First-principles data

HfCrRuAl in F-43m, cubic by r²SCAN+SOC (remark: doubtful: the gap is so narrow that the bands may be inverted) → electron effective mass m* 0.40 m0
RbAgF2 in R-3m, rhombohedral by HSEsol+SOC → electron effective mass m* 0.96 m0
Rb2CaBr4 in C2/m, monoclinic by HSE06 → electron effective mass m* 0.36 m0
Al2PBi in I-42d, tetragonal by PBEsol+D3(BJ) → electron effective mass m* 0.31 m0
MnPdO4 in C2/m, monoclinic by r²SCAN+rVV10 (remark: not the ground state; doubtful) → electron effective mass m* 0.95 m0
Li4ZrTiO6 in C2 by vdW-DF-cx → electron effective mass m* 1.00 m0
Rb2KNb3O9 in P3m1, trigonal by LDA → electron effective mass m* 1.16 m0
FeWO4Cl in P4/nmm, tetragonal by TASK (remark: not the ground state; doubtful) → electron effective mass m* 1.70 m0
K2PbSeTe in P21/m, monoclinic by LDA → electron effective mass m* 0.36 m0
Sn3S5Se in P31m, trigonal by LDA → electron effective mass m* 0.31 m0
K2NaLiPbO4 in Cm, monoclinic by GGA-PBEsol → electron effective mass m* 0.40 m0
GeSiO4 in P21/c, monoclinic by r²SCAN → electron effective mass m* 0.38 m0